Calculated properties

## amorphous In-Zn mixed oxide with a molar In-to-Zn ratio of 1:2, O atom (bonded to 1 In and 3 Zn; 2.70 Å from the defect) at an O vacancy holding one H (charge -1; as H on metal; the missing O was bonded to 2 In and 2 Zn; nearest metals Zn at 1.9 Å, In at 2.1 Å, In at 2.3 Å, Zn at 2.7 Å and Zn at 3.2 Å)
LAK on r2SCAN geometries results
remark: such values missed their lab check; a learned potential made the glass; it may ionize in a larger cell; metals trap two of the electrons, and in HSE06 such forms are almost never as stable as charge +1
quadrupole coupling C_Q of ¹⁷O: -1.32 MHz

## a-InGaZnO (In:Ga:Zn = 3:1:2), O atom (bonded to 2 In and 2 Zn; 3.81 Å from the defect) (the higher in coupling of 2 such) at an O vacancy (charge +2; the missing O was bonded to 1 In, 1 Ga and 1 Zn; nearest metals Zn at 1.8 Å, Ga at 2.0 Å, In at 2.6 Å, In at 3.3 Å and In at 3.4 Å)
HSE06 on r2SCAN geometries results
remark: such values missed their lab check; a learned potential made the glass; the structure isn't a minimum in HSE06
quadrupole coupling C_Q of ¹⁷O: -2.58 MHz

## amorphous In-Ga oxide (In:Ga = 3:1), O atom (bonded to 2 In and 2 Ga at 1.96 to 2.20 Å), defect-free, quenched sample 8
LAK on r2SCAN geometries results
remark: such values missed their lab check; a learned potential made the glass
quadrupole coupling C_Q of ¹⁷O: 2.67 MHz

## amorphous In-Zn mixed oxide with a molar In-to-Zn ratio of 1:3, O atom (bonded to 1 In and 3 Zn; 1.98 Å from the defect) at an O vacancy (charge +2; the missing O was bonded to 2 In and 2 Zn; nearest metals Zn at 2.1 Å, Zn at 2.5 Å, In at 2.5 Å, Zn at 2.9 Å and In at 2.9 Å)
HSE06 on r2SCAN geometries results
remark: such values missed their lab check; a learned potential made the glass; includes a lasting rearrangement of the glass
quadrupole coupling C_Q of ¹⁷O: 2.85 MHz

## a-InGaZnO (In:Ga:Zn = 1:1:2), O atom (bonded to 1 In, 1 Ga and 1 Zn; 3.84 Å from the defect) at an O vacancy holding one H (charge -1; as H on metal; the missing O was bonded to 1 In, 1 Ga and 2 Zn; nearest metals In at 1.6 Å, Ga at 1.6 Å, Zn at 2.5 Å, Ga at 2.9 Å and Zn at 2.9 Å)
r²SCAN results
remark: such values missed their lab check; a learned potential made the glass; metals trap two of the electrons, and in HSE06 such forms are almost never as stable as charge +1
quadrupole coupling C_Q of ¹⁷O: 4.82 MHz
field-gradient asymmetry η: 0.66

## a-InGaZnO (In:Ga:Zn = 3:2:1), O atom (bonded to 2 In, 1 Ga and 1 Zn; 3.94 Å from the defect) at an O vacancy holding one H (charge -1; as H on metal; the missing O was bonded to 2 In, 1 Ga and 1 Zn; nearest metals Ga at 1.9 Å, Zn at 2.1 Å, In at 2.2 Å, In at 2.4 Å and In at 3.6 Å)
HSE06 on r2SCAN geometries results
remark: such values missed their lab check; a learned potential made the glass; it may ionize in a larger cell; metals trap two of the electrons, and in HSE06 such forms are almost never as stable as charge +1
quadrupole coupling C_Q of ¹⁷O: -4.42 MHz

## amorphous In-Ga-Zn oxide (In:Ga:Zn = 2:1:2), O atom (bonded to 2 In and 2 Zn; 3.92 Å from the defect) at interstitial H (charge +1; as a hydroxyl; nearest metals Zn at 2.5 Å, In at 2.6 Å, In at 2.7 Å, Zn at 2.9 Å and In at 3.1 Å)
LAK on r2SCAN geometries results
remark: such values missed their lab check; a learned potential made the glass
quadrupole coupling C_Q of ¹⁷O: 2.92 MHz

## amorphous In-Ga mixed oxide with a molar In-to-Ga ratio of 2:1, O atom (bonded to 3 In and 1 Ga at 1.92 to 2.43 Å), sample 4, generated by quenching, no defect introduced
LAK on r2SCAN geometries results
remark: such values missed their lab check; a learned potential made the glass
quadrupole coupling C_Q of ¹⁷O: 1.95 MHz

## amorphous Ga-Zn mixed oxide with a molar Ga-to-Zn ratio of 1:2, O atom (bonded to 2 Ga and 1 Zn at 1.80 to 1.98 Å), sample 3, generated by quenching, no defect introduced
LAK on r2SCAN geometries results
remark: such values missed their lab check; a learned potential made the glass
quadrupole coupling C_Q of ¹⁷O: 3.98 MHz

## amorphous Ga-Zn oxide (Ga:Zn = 5:1), O atom (bonded to 3 Ga; 3.99 Å from the defect) (the lower in coupling of 2 such) at interstitial H (charge +1; as a hydroxyl; nearest metals Ga at 2.3 Å, Ga at 2.4 Å, Ga at 2.5 Å, Ga at 2.6 Å and Ga at 3.4 Å)
LAK on r2SCAN geometries results
remark: such values missed their lab check; a learned potential made the glass; includes a lasting rearrangement of the glass
quadrupole coupling C_Q of ¹⁷O: 4.54 MHz

## a-InGaZnO (In:Ga:Zn = 4:1:1), O atom (bonded to 4 In; to 2 In and 1 Ga without the defect; 1.91 Å from the defect) at an O vacancy with one H 3.5 Å away (charge -1; as H on metal; the missing O was bonded to 2 In and 1 Ga; the metals nearest to the vacant site are In at 1.7 Å, In at 1.8 Å, In at 2.1 Å, In at 3.0 Å and In at 3.6 Å)
LAK on r2SCAN geometries results
remark: such values missed their lab check; a learned potential made the glass; it may ionize in a larger cell; metals trap two of the electrons, and in HSE06 such forms are almost never as stable as charge +1; the sign means little, as η is near 1
quadrupole coupling C_Q of ¹⁷O: -2.87 MHz

## amorphous In-Ga oxide (In:Ga = 1:5), O atom (bonded to 1 In and 2 Ga; 3.22 Å from the defect) at interstitial H (charge +1; as a hydroxyl; nearest metals Ga at 2.4 Å, In at 2.6 Å, Ga at 2.7 Å, Ga at 2.9 Å and Ga at 3.0 Å)
r²SCAN results
remark: such values missed their lab check; a learned potential made the glass; the sign means little, as η is near 1
quadrupole coupling C_Q of ¹⁷O: 3.20 MHz
field-gradient asymmetry η: 0.97

## non-crystalline In2O3, O atom (bonded to 3 In; 3.05 Å from the defect) at an O vacancy (charge 0; the missing O was bonded to 3 In; nearest metals In at 1.8 Å, In at 2.0 Å, In at 2.6 Å, In at 3.5 Å and In at 3.8 Å)
r²SCAN results
remark: such values missed their lab check; a learned potential made the glass; the structure isn't a minimum in HSE06
quadrupole coupling C_Q of ¹⁷O: 5.69 MHz
field-gradient asymmetry η: 0.08

## amorphous Ga-Zn mixed oxide with a molar Ga-to-Zn ratio of 1:1, O atom (bonded to 1 Ga and 3 Zn at 1.84 to 2.32 Å), sample 4, generated by quenching, no defect introduced
r2SCAN with semicore states results
remark: such values missed their lab check; a learned potential made the glass
quadrupole coupling C_Q of ¹⁷O: 3.71 MHz

## a-InGaZnO (In:Ga:Zn = 10:1:1), O atom (bonded to 2 In, 1 Ga and 1 Zn; 2.70 Å from the defect) at interstitial H (charge -1; as H on metal; nearest metals Ga at 1.6 Å, In at 2.9 Å, In at 3.1 Å, Zn at 3.2 Å and In at 3.3 Å)
LAK on r2SCAN geometries results
remark: such values missed their lab check; a learned potential made the glass; the structure isn't a minimum in HSE06; usually not the lowest form at this charge
quadrupole coupling C_Q of ¹⁷O: -1.70 MHz

## a-InGaZnO (In:Ga:Zn = 2:3:1), O atom (bonded to 1 In and 2 Ga at 1.84 to 2.12 Å), sample 7, generated by quenching, no defect introduced
r2SCAN with semicore states results
remark: such values missed their lab check; a learned potential made the glass
quadrupole coupling C_Q of ¹⁷O: 5.62 MHz